[DD-r2SCAN] α-alumina (space group R-3c), Na_Al, in its lowest form at each charge (remark: not checked against measurements): relaxation volume at charge -1, Fermi level at the top of the valence band = 9.1 Å³, relaxation volume in charge state -1 with the Fermi level at the conduction band minimum = 1.0 Å³
[DD-r2SCAN] cubic yttrium oxide (space group Ia-3), N_O-V_O associate, in its lowest form at each charge (remark: not checked against measurements): relaxation volume ΔV_rel of the 0 charge state = 3.7 Å³
[DFT-r2SCAN] Cu2O (cuprous oxide) (space group Pn-3m), Cl_O-H_i associate, in its lowest form at each charge (remark: not checked against measurements): relaxation volume at charge -1, Fermi level at the top of the valence band = -4.5 Å³, relaxation volume in charge state -1 with the Fermi level at the conduction band minimum = -7.4 Å³
[DFT-r2SCAN] diamond cubic silicon, Zn_i, in its lowest form at each charge: relaxation volume at charge +1, Fermi level at the top of the valence band = 10.2 Å³, relaxation volume in charge state +1 with the Fermi level at the conduction band minimum = 7.4 Å³, gradient of formation energy against tensile biaxial strain, (001) plane, charge +1, p-type limit (E_F at VBM) = -78 meV/%, strain sensitivity of the charged-state formation energy at the VBM, q = +1, uniaxial tensile stress along [110], signed per unit tensile strain = -37 meV/%
[RPBE] α-aluminum, B_i, in the lowest form on its migration path (remark: the same calculation in PBEsol missed its lab check): trace of the relaxation volume tensor = 10.6 Å³
[DFT-PBEsol] monoclinic zirconia (space group P21/c), Pd_i, in the lowest form on its migration path (remark: not checked against measurements): relaxation volume ΔV_rel of the 0 charge state = 10.1 Å³
[DD-r2SCAN] zinc-blende SiGe, B_Ge-H_i associate, an ordered alloy, in its lowest form at each charge (remark: the pair may not be bound; not checked against measurements): relaxation volume at charge -2, Fermi level at the top of the valence band = -19.0 Å³, relaxation volume in charge state -2 with the Fermi level at the conduction band minimum = -13.7 Å³, (dE_f/dε_∥)_min over orientations, (001) biaxial strain, tension positive, q = -2, E_F = E_VBM = 122 meV/%, largest (most positive) strain derivative of the formation energy among defect orientations, (001) biaxial tension, charge state -2, Fermi level at the valence band maximum = 139 meV/%, minimum ∂E_form/∂ε over orientations, uniaxial tension along [110] with lateral relaxation, charge state -2, Fermi level at E_v = 58 meV/%, maximum strain derivative of the defect formation energy over orientations, uniaxial tension along [110], charge state -2, Fermi level at the VBM = 69 meV/%
[DD-r2SCAN] cassiterite (tin dioxide), Al_Sn, in its lowest form at each charge (remark: not checked against measurements): relaxation volume ΔV_rel of the 0 charge state = -6.4 Å³
[DFT-r2SCAN] beta-silicon carbide, Au_i, in the lowest form on its migration path (remark: not checked against measurements): relaxation volume at charge +1, Fermi level at the top of the valence band = 17.9 Å³, relaxation volume in charge state +1 with the Fermi level at the conduction band minimum = 17.4 Å³
[DFT-HSE06] diamond (carbon), N_C, in its lowest form at each charge: relaxation volume at charge -1, Fermi level at the top of the valence band = 2.4 Å³, relaxation volume in charge state -1 with the Fermi level at the conduction band minimum = 1.5 Å³, gradient of formation energy against tensile biaxial strain, (001) plane, charge -1, p-type limit (E_F at VBM) = -122 meV/%, minimum ∂E_form/∂ε over orientations, uniaxial tension along [110] with lateral relaxation, charge state -1, Fermi level at E_v = -176 meV/%, maximum strain derivative of the defect formation energy over orientations, uniaxial tension along [110], charge state -1, Fermi level at the VBM = 55 meV/%
[DD-r2SCAN] rock-salt magnesium oxide, Ag_Mg, in its lowest form at each charge (remark: not checked against measurements): relaxation volume at charge +1, Fermi level at the top of the valence band = 5.3 Å³, relaxation volume in charge state +1 with the Fermi level at the conduction band minimum = 15.7 Å³
[DFT-PBEsol] W (tungsten) (space group Im-3m), B_i, in the lowest form on its migration path (remark: this method missed its lab check): trace of the relaxation volume tensor = 9.4 Å³